Computed values

- As1 Ba2 Mg2 O1 P1 (space group Cmcm, #63): PBEsol energy relative to the composition-weighted average of Ba2Mg2As2O and Ba2Mg2P2O in their I4/mmm forms 3.268 meV/atom